Calculated properties

[PBE] LuCr5Al7 (Imm2): cell length a = 5.048 Å, length of lattice vector b = 8.723 Å, unit-cell parameter c = 8.819 Å
[PBEsol] Cu6SnGe (Pmm2): cell length a = 4.197 Å, length of lattice vector b = 5.433 Å, unit-cell parameter c = 4.576 Å, crystallographic density Dx = 9.114 g/cm3, nearest-neighbor distance averaged over all atoms = 2.576 Å
[PBE] Rb2Sn2Cl3I3 (Pmmm, no. 47), under 1 GPa pressure: cell length a = 5.444 Å, length of lattice vector b = 5.941 Å, unit-cell parameter c = 12.43 Å, crystallographic density Dx = 3.698 g/cm3, nearest-neighbor distance averaged over all atoms = 3.082 Å, shortest Rb–neighbor distance in the first coordination shell = 3.911 Å
[r2SCAN] InGaAl2N4 (P-6m2, no. 187), under 8 GPa pressure: cell length a = 3.421 Å, unit-cell parameter c = 8.764 Å, crystallographic density Dx = 5.505 g/cm3, nearest-neighbor distance averaged over all atoms = 1.975 Å, shortest In–neighbor distance in the first coordination shell = 1.975 Å, maximum first-shell In–neighbour separation r_max = 1.975 Å
[PBE+U] NaLiCoF4 (P4122, no. 91): cell length a = 6.258 Å, unit-cell parameter c = 8.995 Å
[PBE+U] AgCrGeO4 (P6222, no. 180): cell length a = 6.324 Å, unit-cell parameter c = 9.184 Å
[PBEsol] rhombohedral Sb, under 4.5 GPa pressure: cell length a = 4.240 Å, unit-cell parameter c = 10.58 Å, crystallographic density Dx = 7.363 g/cm3, nearest-neighbor distance averaged over all atoms = 2.910 Å, shortest Sb–neighbor distance in the first coordination shell = 2.910 Å, maximum first-shell Sb–neighbour separation r_max = 2.910 Å; vs observed: Sb (rhombohedral, R-3m) at ambient pressure: density = 6.7 g/cm³ (293 K); Sb (trigonal, R-3m) at ambient pressure: a = 4.307, c = 11.273 Å
[PBEsol] GaAlAs2 (P3m1), -1.5% biaxial strain in the (0001) plane: cell length a = 3.951 Å, unit-cell parameter c = 19.94 Å, crystallographic density Dx = 4.556 g/cm3, nearest-neighbor distance averaged over all atoms = 2.437 Å, shortest As–neighbor distance in the first coordination shell = 2.433 Å, maximum first-shell As–neighbour separation r_max = 2.467 Å